| formula | system | functional | remark | min Em (single hop) [eV] | solution energy at the transition state of the lowest-barrier hop (bulk Nb reference) [eV] |
|---|---|---|---|---|---|
| interstitial Nb in amorphous TaB2 | relaxed from the largest voids, site-averaged | PBEsol on r2SCAN geometries | the same calculation in r2SCAN missed its lab check; a learned potential made the glass; other atoms move most in some hops; single hops understate the barrier to diffusion | 3.25 | 2.75 |